Simulation summary

monoclinic Li6YLuAs4 (#12) / GGA-PBEsol / transverse speed of sound in a polycrystal: 3.149 km/s / elastic Debye temperature: 403.8 K
cubic Sc6AlSnC2 (#225) / PET-OMAD-S (machine-learned potential) / transverse speed of sound in a polycrystal: 4.596 km/s / elastic Debye temperature: 575.5 K
hexagonal AgCuNi2O4 (#187) / r²SCAN / transverse speed of sound in a polycrystal: 2.175 km/s / elastic Debye temperature: 332.0 K
cubic In4BiP3 (#215) / GGA-PBEsol / transverse speed of sound in a polycrystal: 2.132 km/s / elastic Debye temperature: 233.0 K
orthorhombic HfSnGe2O8 (#35) / GGA-PBEsol / transverse speed of sound in a polycrystal: 3.878 km/s / elastic Debye temperature: 580.8 K
monoclinic Ti2Fe3S4 (#8) / PET-OMat-S (machine-learned potential) / transverse speed of sound in a polycrystal: 2.729 km/s / elastic Debye temperature: 365.7 K
monoclinic OsRuP4 (#10) / GGA-PBEsol / transverse speed of sound in a polycrystal: 4.427 km/s / elastic Debye temperature: 598.2 K
orthorhombic LuTi2Al3Ga (#42) / PET-OMAD-S (machine-learned potential) / transverse speed of sound in a polycrystal: 3.032 km/s / elastic Debye temperature: 387.8 K
orthorhombic ordered Mg0.25Cd0.75S0.5Te0.5 (#38) / GGA-PBEsol / transverse speed of sound in a polycrystal: 1.729 km/s / elastic Debye temperature: 189.3 K
monoclinic Mg2Cd4SeSTe4 (#8) / MACE-MPA-0 (machine-learned potential) / transverse speed of sound in a polycrystal: 1.650 km/s / elastic Debye temperature: 172.1 K
orthorhombic ScZr3 (#25) / GGA-PBEsol / transverse speed of sound in a polycrystal: 2.767 km/s / elastic Debye temperature: 325.0 K
triclinic Ba3As3P3N8O6 (#1) / SevenNet-0 (machine-learned potential) / transverse speed of sound in a polycrystal: 2.782 km/s / elastic Debye temperature: 377.1 K